Relaxed structures from a DFT study of the etch step HCl(g) → Cl (on 2 Ga) + H (on 1 O) (HCl splitting its H-Cl bond, starting over Ga and O) on bare β-Ga2O3(010)

They can include metastable forms, forms that only their symmetry keeps from distorting, and reference structures, such as a clean host or a free molecule. Many lattices were held, and may come from another functional. Learned potentials proposed many of the starting structures, and made any amorphous part.

A slab (1 Cl, 48 Ga, 1 H and 72 O atoms), relaxed in r2SCAN+rVV10 with the first 40 atoms held:
122
Lattice="11.595 0 0 -2.9132 11.8541 0 0 0 25" pbc="T T F"
O 1.456 0.069 6.014
O 7.253 0.069 6.014
O 1.499 3.641 6.036
O 7.296 3.641 6.036
O 4.134 3.983 6
O 9.931 3.983 6
O -1.263 7.878 6.001
O 4.535 7.878 6.001
O 1.372 8.219 6.035
O 7.17 8.219 6.035
O 1.416 11.791 6.014
O 7.213 11.791 6.014
Ga 1.415 1.8 6.404
Ga 7.213 1.8 6.404
Ga -0.049 4.481 6.366
Ga 5.748 4.481 6.366
Ga 2.92 7.38 6.366
Ga 8.718 7.38 6.366
Ga 1.456 10.06 6.404
Ga 7.253 10.06 6.404
Ga 4.34 0.983 7.488
Ga 10.137 0.983 7.488
Ga 3.006 4.064 7.471
Ga 8.803 4.064 7.471
Ga -0.135 7.796 7.471
Ga 5.663 7.796 7.471
Ga -1.469 10.877 7.488
Ga 4.329 10.877 7.488
O 0.099 5.854 7.574
O 5.896 5.854 7.574
O 2.772 6.006 7.574
O 8.57 6.006 7.574
O 0.068 2.008 7.723
O 5.866 2.008 7.723
O 2.818 2.07 7.684
O 8.616 2.07 7.684
O 0.053 9.79 7.684
O 5.85 9.79 7.684
O 2.803 9.852 7.723
O 8.6 9.852 7.723
O 4.282 0.039 9.133
O 7.281 0.014 9.088
O 10.09 0.001 9.093
O 1.59 3.877 9.125
O 7.355 3.877 9.148
O 4.204 4.068 9.068
O 9.985 4.061 9.059
O -1.306 7.772 9.064
O 4.497 7.786 9.064
O 1.317 7.981 9.112
O 7.133 7.977 9.149
O -1.424 11.842 9.113
Ga 1.345 1.894 9.199
Ga 0.016 4.898 9.186
Ga 5.815 4.944 9.213
Ga 2.871 6.946 9.193
Ga 8.675 6.912 9.215
Ga 7.098 1.912 9.266
Ga 1.539 9.974 9.252
Ga 7.356 9.954 9.273
Ga -0.1 7.817 10.546
Ga 10.078 0.991 10.617
O 0.077 1.937 10.646
Ga 3.032 4.043 10.562
Ga 8.823 3.981 10.57
Ga 5.688 7.877 10.556
O 5.903 9.817 10.636
Ga 4.358 10.855 10.602
Ga 4.305 0.998 10.709
O 2.744 2.066 10.707
O 8.549 2.051 10.677
O 0.068 5.889 10.709
O 8.627 5.879 10.728
O 2.875 5.951 10.724
O 5.864 5.956 10.738
O 0.119 9.795 10.655
Ga -1.424 10.825 10.651
O 5.916 1.869 10.776
O 2.73 10.016 10.752
O 8.534 10.021 10.784
O -1.365 7.859 12.03
Ga 1.243 1.895 12.12
O 10.085 3.864 12.123
O 4.271 3.961 12.096
O 1.384 7.981 12.068
O 4.471 8.011 12.101
O 1.589 0.008 12.208
O 7.293 3.804 12.207
O 1.56 3.86 12.168
O 7.253 8.05 12.179
O 4.488 11.801 12.228
O 4.21 0.065 12.322
O 10.106 0.128 12.28
Ga 0.001 4.944 12.323
Ga 5.817 4.966 12.337
Ga 8.709 6.873 12.324
Ga 2.938 6.986 12.3
Ga 6.99 1.843 12.407
Ga 1.569 9.965 12.355
Ga 7.545 10.032 12.473
Ga 2.98 4.287 13.405
Ga -0.043 7.713 13.362
Ga 5.831 7.762 13.415
Ga 4.376 10.401 13.423
Ga 10.263 1.524 13.477
Ga 8.724 4.103 13.453
O 0.093 9.528 13.65
Ga -1.289 10.731 13.704
O 0.358 1.959 13.776
O 8.688 5.843 13.815
O 0.025 5.983 13.803
O 2.9 6.003 13.817
O 5.815 6.023 13.809
O 5.952 9.609 13.804
O 2.753 9.915 13.806
Ga 4.317 1.098 13.865
O 5.906 1.852 13.905
O 8.693 2.289 13.905
O 8.677 10.086 13.922
O 3.036 2.576 14.169
H 2.193 2.293 14.577
Cl 2.941 0.003 15.366

A slab (1 Cl, 48 Ga, 1 H and 72 O atoms), relaxed in r2SCAN+rVV10 with the first 40 atoms held:
122
Lattice="11.595 0 0 -2.9132 11.8541 0 0 0 25" pbc="T T F"
O 1.456 0.069 6.014
O 7.253 0.069 6.014
O 1.499 3.641 6.036
O 7.296 3.641 6.036
O 4.134 3.983 6
O 9.931 3.983 6
O -1.263 7.878 6.001
O 4.535 7.878 6.001
O 1.372 8.219 6.035
O 7.17 8.219 6.035
O 1.416 11.791 6.014
O 7.213 11.791 6.014
Ga 1.415 1.8 6.404
Ga 7.213 1.8 6.404
Ga -0.049 4.481 6.366
Ga 5.748 4.481 6.366
Ga 2.92 7.38 6.366
Ga 8.718 7.38 6.366
Ga 1.456 10.06 6.404
Ga 7.253 10.06 6.404
Ga 4.34 0.983 7.488
Ga 10.137 0.983 7.488
Ga 3.006 4.064 7.471
Ga 8.803 4.064 7.471
Ga -0.135 7.796 7.471
Ga 5.663 7.796 7.471
Ga -1.469 10.877 7.488
Ga 4.329 10.877 7.488
O 0.099 5.854 7.574
O 5.896 5.854 7.574
O 2.772 6.006 7.574
O 8.57 6.006 7.574
O 0.068 2.008 7.723
O 5.866 2.008 7.723
O 2.818 2.07 7.684
O 8.616 2.07 7.684
O 0.053 9.79 7.684
O 5.85 9.79 7.684
O 2.803 9.852 7.723
O 8.6 9.852 7.723
O 4.302 0.029 9.123
O 7.287 0.012 9.088
O 10.086 0.008 9.1
O 1.578 3.874 9.111
O 9.994 4.044 9.051
O 4.203 4.07 9.054
O -1.321 7.787 9.056
O 4.488 7.795 9.057
O 1.297 7.981 9.108
O 7.127 7.988 9.148
O -1.421 11.834 9.126
Ga 7.103 1.907 9.241
O 7.357 3.871 9.154
Ga 0.021 4.904 9.185
Ga 5.808 4.941 9.208
Ga 8.665 6.924 9.21
Ga 2.86 6.957 9.189
Ga 1.528 9.969 9.246
Ga 1.335 1.888 9.252
Ga 7.364 9.959 9.278
Ga 3.007 4.037 10.54
Ga 8.83 3.995 10.54
Ga -0.126 7.822 10.543
Ga 10.128 0.984 10.634
Ga 5.667 7.88 10.553
O 5.893 9.806 10.642
Ga 4.342 10.83 10.583
Ga 4.302 1.02 10.675
O 0.131 1.881 10.748
O 8.556 2.04 10.704
O 2.763 2.07 10.671
O 0.022 5.903 10.7
O 8.609 5.885 10.719
O 2.86 5.951 10.704
O 5.868 5.974 10.717
O 0.114 9.799 10.674
O 2.736 9.958 10.732
Ga -1.421 10.867 10.697
O 5.933 1.863 10.765
O 8.535 10.042 10.799
O 4.272 3.98 12.038
O -1.388 7.87 12.031
O 1.507 3.901 12.088
O 10.032 3.889 12.099
O 1.37 7.949 12.079
O 4.446 7.977 12.119
O 7.232 3.806 12.211
O 7.235 8.041 12.178
O 4.436 11.769 12.223
O 1.601 0.005 12.292
O 4.277 0.028 12.261
O 10.023 0.071 12.276
Ga 7.119 1.829 12.274
Ga 1.304 1.93 12.345
Ga -0.03 4.946 12.315
Ga 5.776 4.995 12.309
Ga 2.913 6.922 12.315
Ga 8.696 6.872 12.319
Ga 1.554 9.926 12.33
Ga 7.534 10.007 12.475
Ga 8.686 4.115 13.407
Ga 2.939 4.167 13.358
Ga -0.065 7.705 13.365
Ga 5.819 7.742 13.422
Ga 4.344 10.326 13.381
Ga 10.143 1.457 13.47
O 2.818 2.361 13.691
O 0.077 9.515 13.661
Ga 4.065 1.048 13.762
O 5.822 1.706 13.843
O 0.142 2.041 13.817
O 8.536 2.253 13.814
O 8.661 5.843 13.817
O 2.901 5.889 13.804
O -0.017 5.977 13.803
O 5.82 6.004 13.816
O 5.928 9.585 13.814
O 2.722 9.877 13.797
Ga -1.321 10.692 13.757
O 8.641 10.053 13.946
H 6.206 2.062 14.652
Cl 0.04 11.825 15.417

A slab (1 Cl, 48 Ga, 1 H and 72 O atoms), relaxed in r2SCAN+rVV10 with the first 40 atoms held:
122
Lattice="11.595 0 0 -2.9132 11.8541 0 0 0 25" pbc="T T F"
O 1.456 0.069 6.014
O 7.253 0.069 6.014
O 1.499 3.641 6.036
O 7.296 3.641 6.036
O 4.134 3.983 6
O 9.931 3.983 6
O -1.263 7.878 6.001
O 4.535 7.878 6.001
O 1.372 8.219 6.035
O 7.17 8.219 6.035
O 1.416 11.791 6.014
O 7.213 11.791 6.014
Ga 1.415 1.8 6.404
Ga 7.213 1.8 6.404
Ga -0.049 4.481 6.366
Ga 5.748 4.481 6.366
Ga 2.92 7.38 6.366
Ga 8.718 7.38 6.366
Ga 1.456 10.06 6.404
Ga 7.253 10.06 6.404
Ga 4.34 0.983 7.488
Ga 10.137 0.983 7.488
Ga 3.006 4.064 7.471
Ga 8.803 4.064 7.471
Ga -0.135 7.796 7.471
Ga 5.663 7.796 7.471
Ga -1.469 10.877 7.488
Ga 4.329 10.877 7.488
O 0.099 5.854 7.574
O 5.896 5.854 7.574
O 2.772 6.006 7.574
O 8.57 6.006 7.574
O 0.068 2.008 7.723
O 5.866 2.008 7.723
O 2.818 2.07 7.684
O 8.616 2.07 7.684
O 0.053 9.79 7.684
O 5.85 9.79 7.684
O 2.803 9.852 7.723
O 8.6 9.852 7.723
O 4.303 0.029 9.133
O 7.296 0.001 9.097
O 10.085 0.006 9.096
O 1.569 3.876 9.119
O 7.362 3.872 9.139
O 4.191 4.064 9.053
O 9.988 4.051 9.061
O -1.314 7.795 9.067
O 4.49 7.804 9.062
O 1.302 7.985 9.12
O 7.115 7.988 9.135
O -1.419 11.845 9.101
Ga 7.11 1.903 9.234
Ga 0.013 4.914 9.196
Ga 5.803 4.923 9.197
Ga 8.665 6.936 9.204
Ga 2.865 6.956 9.194
Ga 1.537 9.97 9.249
Ga 1.339 1.9 9.252
Ga 7.352 9.955 9.254
Ga 10.138 0.997 10.621
Ga 3.003 4.03 10.55
Ga 8.813 4.017 10.555
Ga -0.121 7.825 10.562
Ga 5.672 7.85 10.561
Ga 4.342 10.843 10.611
Ga -1.436 10.854 10.635
Ga 4.311 1.006 10.705
O 2.765 2.049 10.676
O 8.562 2.038 10.692
O 0.02 5.911 10.718
O 2.841 5.945 10.705
O 5.867 5.948 10.701
O 8.64 5.918 10.721
O 0.114 9.804 10.686
O 5.907 9.814 10.69
O 2.74 9.964 10.738
O 0.153 1.858 10.755
O 5.942 1.858 10.752
O 8.528 10.014 10.761
O 4.281 3.962 12.028
O 7.297 3.848 12.134
O 1.524 3.876 12.096
O 10.054 3.887 12.1
O -1.382 7.931 12.083
O 4.434 7.93 12.101
O 1.355 7.959 12.105
O 7.181 7.999 12.129
Ga 7.145 1.86 12.247
O 4.289 0.033 12.305
O 10.007 0.081 12.255
Ga -0.004 4.931 12.325
Ga 5.788 4.973 12.297
Ga 2.898 6.898 12.328
Ga 8.696 6.907 12.322
Ga 1.559 9.947 12.335
O -1.328 11.785 12.265
O 4.415 11.773 12.259
Ga 1.352 1.884 12.356
Ga 7.381 9.991 12.364
Ga 10.156 1.472 13.45
Ga 2.963 4.105 13.372
Ga 8.706 4.138 13.403
Ga -0.04 7.7 13.41
Ga 5.789 7.709 13.419
Ga 4.311 10.328 13.413
Ga -1.466 10.425 13.503
O 5.871 1.953 13.745
O 2.845 2.28 13.67
O 0.172 1.995 13.81
O 8.559 2.277 13.802
O 2.899 5.838 13.798
O 8.674 5.867 13.812
O -0.009 5.967 13.811
O 5.83 5.973 13.81
O 0.068 9.533 13.776
O 5.884 9.554 13.795
O 2.719 9.768 13.781
O 8.503 9.923 13.843
Ga 4.199 1.057 13.851
H 6.365 1.968 14.575
Cl 4.04 0.121 15.765
